Calculated properties

Compound, Space group, observed, Functional, Result
ZrV5P3, P21/m, -, r²SCAN, ΔEf -0.99 eV/atom
La2CuAl2, C2/m, -, r²SCAN, volume 23.8 Å³/atom
Ti3Au4, I4/mmm, -, r²SCAN, d ln M/d ln V 2.34; modulus of hydrostatic compression 159 GPa
Ni3P, Pnma, "Ni3P (Fe3P type, I-4): formation enthalpy -202.5 kJ/mol (from red phosphorus)", r²SCAN, ΔEf -0.42 eV/atom
Cs3USe4, P2/c, -, r2SCAN+rVV10, electron density-of-states effective mass 17 m0; effective DOS Nc (T = 300 K) 1.8e+21 cm^-3; energy of the next same-spin conduction band above the lowest conduction band 0.00 eV; hole mass 11 m0; hole density-of-states effective mass 8.1 m0; valence band effective density of states Nv at room temperature 5.8e+20 cm^-3
Ca4Bi2N, I4/mmm, -, r2SCAN+rVV10, spectral extent of optical hyperbolicity 0.00 eV; average interband ε₂ between 800 and 2500 nm 9.3
La6As3P2O, C2/m, -, r2SCAN+rVV10, ⟨q_Bader⟩(La) 1.66 e; ⟨q_Bader⟩(As) -1.67 e; ⟨q_Bader⟩(P) -1.75 e; ⟨q_Bader⟩(O) -1.47 e
Sc3OS, Cmcm, -, r²SCAN, ⟨q_Bader⟩(O) -1.53 e; ⟨q_Bader⟩(S) -1.57 e